Computed values

HfAl₄₈Ge₁₁O₉₆ (C2/m) / r²SCAN / magnetic moment per atom: 0.00 μ_B/atom
Ni₄Co₃ (I4/mmm) / r²SCAN / magnetic moment per atom: 1.19 μ_B/atom